First-principles data

Q: What does r²SCAN+rVV10 give for (1-ethyl-1,4-cyclohexadiene)(ethylbenzene)ruthenium adsorbed on a full inhibitor layer of pyridine (bound by pyridine → C5H4N* + ½ H2; 4.7 per nm²) on bare Cu(111) surface (supercell area of 1.48 nm²) (remark: not checked against measurements)?
A: The molecular E<sub>ads</sub>, negative for exothermic adsorption is -0.71 eV.

Task: estimate the transition-state theory on HSE06-D3(BJ)//r²SCAN+rVV10 result for the reaction Co(CO)2* + H2 → Co(CO)(H2)* + CO on amorphous SiO<sub>2</sub> with 4.1 OH per nm² after the reaction O-H* + CoCp(CO)2 → O-Co(CO)<sub>2</sub>* + CpH (1.45 nm² surface unit cell, gas-phase pressure of 10 Pa) (remark: not checked against measurements; a lower path may exist; no saddle was found; one patch of a glass that a learned potential made; the precursor's own reaction is doubtful; the slab has a lower form).
Answer: log10 of the net turnover frequency in s⁻¹ at 150 °C, neglecting competing reactions -8.1, log10 of the net turnover frequency in s⁻¹ at 250 °C, neglecting competing reactions -5.6, log10 of the net turnover frequency in s⁻¹ at 350 °C, neglecting competing reactions -3.9 and log10 of the net turnover frequency in s⁻¹ at 450 °C, neglecting competing reactions -2.7